At the DFT (r2SCAN) level, BiIn2La8 (#12) shows an average QTAIM atomic volume of La of 30.9 Å3, an average QTAIM atomic volume of In of 37.5 Å3 and an average QTAIM atomic volume of Bi of 45.2 Å3.

At the r2SCAN+rVV10 level, iridium-193 Mössbauer spectra of C14H15F6IrO (#2) shows a chemical isomer shift of Ir relative to iridium metal of 0.77 mm/s.

At the DFT (r2SCAN) level, AlRh12Fe3 (#123) shows an electric field gradient V_zz at Al of -0.07 ×10²¹ V/m², an asymmetry parameter of the electric field gradient at Al of 0.00, an abs(C_Q) for Al of 0.253 MHz and a maximum aluminum nuclear quadrupole resonance (NQR) frequency of 0.076 MHz.

According to DFT (r2SCAN), UOTe (#129) has an electric field gradient V_zz at O of -0.09 ×10²¹ V/m², an asymmetry parameter of the electric field gradient at O of 0.00, an abs(C_Q) for O of 0.053 MHz, a maximum oxygen nuclear quadrupole resonance (NQR) frequency of 0.016 MHz, an electric field gradient V_zz at Te of -4.39 ×10²¹ V/m² and an asymmetry parameter of the electric field gradient at Te of 0.00.

At the DFT (r2SCAN) level, PbTiSiO5 (C2/c) shows an electric field gradient V_zz at Si of 0.62 ×10²¹ V/m² and an asymmetry parameter of the electric field gradient at Si of 0.73.

At the DFT (r2SCAN) level, In6AsO12 (#148) shows a Drude plasma energy ħΩ_p of 0.51 eV, a square root of the mean-square Fermi velocity of 0.51 ×10⁵ m/s, a ρ·λ of 108 ×10⁻¹⁶ Ω m², a min. plasma freq. of 0.49 eV, a plasma frequency along the direction where it is highest of 0.52 eV and a ρλ product along the best axis of 105 ×10⁻¹⁶ Ω m².

According to DFT (r2SCAN), PtRuNi2 (#123) has an interband ε_2 at 0.5 eV of 215, an interband ε_2 at 0.75 eV of 155, an interband ε_2 at 1 eV of 85, an interband ε_2 at 1.25 eV of 59, an interband ε_2 at 1.5 eV of 46 and an interband ε_2 at 2 eV of 26.

According to DFT (r2SCAN), GaCu3Pt2 (#15) has an electric field gradient V_zz at Ga of 7.79 ×10²¹ V/m², an asymmetry parameter of the electric field gradient at Ga of 0.07, an abs(C_Q) for Ga of 32.2 MHz and a maximum gallium nuclear quadrupole resonance (NQR) frequency of 16.1 MHz.

At the r2SCAN+rVV10 level, C13H13N5O (#2) shows a CBM effective mass of 4.20 mₑ.

According to r2SCAN+SOC, Mg3PN (#11) has a magnitude of the valence-band spin splitting of 0.00 meV, a valence-band spin-splitting constant of 0.00 eV Å, a magnitude of the conduction-band spin splitting of 0.00 meV and a conduction band spin splitting parameter α_c of 0.00 eV Å.

At the DFT (r2SCAN) level, PdIr3Y4 (#123) shows a magnetic moment per atom of 0.0 μB/atom.

At the r2SCAN+rVV10 shifted to the HSE06 gap level, NpCa2Na3Se6 (#12) shows a calculated absorption onset relative to the band gap of 0.31 eV, a photon energy hν at the 10 per micron onset of direct absorption of 1.89 eV, a direct-transition absorption coefficient α(589 nm) of 15 per μm and an ideal PCE at 0.5 μm absorber thickness (direct transitions only) of 23.7 %.

At the r2SCAN+rVV10 level, Y4GeSe2 (#63) shows an Y 4d orbital occupancy per atom of 2.1, a centre of gravity of the occupied Y 4d states with respect to the Fermi energy of -2.58 eV, a Ge 4s orbital occupancy per atom of 1.4, a centre of gravity of the occupied Ge 4s states with respect to the Fermi energy of -8.45 eV, a Ge 4p orbital occupancy per atom of 3.3 and a centre of gravity of the occupied Ge 4p states with respect to the Fermi energy of -2.20 eV.

At the DFT (r2SCAN) level, Mo2VS4 (#12) shows a 11 component of the elastic stiffness tensor in Voigt notation of 171 GPa, a 12 component of the elastic stiffness tensor in Voigt notation of 44.9 GPa, a 13 component of the elastic stiffness tensor in Voigt notation of 57.6 GPa, a 22 component of the elastic stiffness tensor in Voigt notation of 172 GPa, a 23 component of the elastic stiffness tensor in Voigt notation of 60.4 GPa and a 33 component of the elastic stiffness tensor in Voigt notation of 226 GPa.

According to DFT (r2SCAN), Cr2Ag3O8 (#64) has an average QTAIM atomic volume of Ag of 15.8 Å3, an average QTAIM atomic volume of Cr of 7.4 Å3 and an average QTAIM atomic volume of O of 14.1 Å3.

According to DFT (r2SCAN), Ce3NiGe2 (Pnma) has a N(E_F) of 0.83 per eV per atom.